Computed values

CrSeBr (P3m1); rMS-RPBEl; magnetic moment 1.00 μB/atom
(010)-oriented Bi₂AsS₂ surface (C2/m), 8.1 Å slab; HISS; electron affinity 5.32 eV
Zr₃As₂, (001)-oriented slab, approximately 10 Å thick; HLE17; density of states within about 0.2 eV of the Fermi level 0.825 states/eV per atom
Sr₃CoIrO₆ (R3̄c), neutral V_Co defect, 44-atom supercell, referenced to the pure elements; r2SCAN (remark: doubtful: the run may have ended in a false, metastable or unconverged electronic or spin state); formation energy 1.08 eV
CrS₂ (R3m); HISS; calculated band gap 1.01 eV
MgCdSi2P4 (I-4), Hg substituting for Cd, 1 in 4; HSE06; calculated widest gap near the Fermi level 2.150 eV; calculated gap between filled and empty levels 2.150 eV
ScU₃Co₆Ge₂ (P3m1); SevenNet-0 (machine-learned potential); shear modulus (Hill average) 23.51 GPa; Young's modulus (Hill average) 66.63 GPa; highest zone-centre vibration of the computed cell 288.4 cm⁻¹; energy of mixing from U2Co3Ge and Sc2Co3Ge in the P63/mmc structure 12.77 meV/atom; Poisson's ratio (Hill average) 0.417; longitudinal speed of sound in a polycrystal 3.738 km/s
(100)-oriented ordered Hg₀.₂Zn₀.₈Te surface (I4̄m2), 6.5 Å slab; r2SCAN; ionization potential 5.25 eV
Zr₂N (P3̄m1), neutral Hᵢ defect, calculated in a cell of 27 atoms; HSE12s; density of states within about 0.4 eV of the Fermi level 0.563 states/eV per atom
Hf₂PSe₂ (R3̄m), Zr_Hf defect, 1 of 14 replaced; rVV10; density of states within about 0.4 eV of the Fermi level 0.302 states/eV per atom
Y₂CdSe₄ (I4₁/amd), P_Se defect, 1 of 16 replaced; LDA (remark: doubtful); net spin moment of the cell 0.268 μB; largest spin moment on one atom 0.134 μB
Mo₃VS₄Se₄ (Imm2), W_Mo defect (next to 4 S and 2 Se), 1 of 6 replaced; PBEsol+DMFT; largest lasting moment of a d shell in the paramagnet 0.283 μB; largest instantaneous moment of a d shell 1.820 μB